We ran PBEsol on a (100)-oriented surface of Au5In2 (C2/c, no. 15) (thickness t = 13.1 Å) (remark: doubtful) and found that its electronic DOS in a window of about ±0.2 eV centered on the Fermi energy is 0.340 states/eV per atom.
We ran r²SCAN on NiB (I41/amd) and found that its length of lattice vector a is 2.938 Å, its unit cell dimension c is 14.66 Å, its density ρ is 7.296 g/cm³, its mean nearest-neighbour distance is 1.932 Å and its shortest nearest-neighbor distance is 1.781 Å. Experimentally, NiB (CrB type, Cmcm) has a density of 7.13 g/cm³.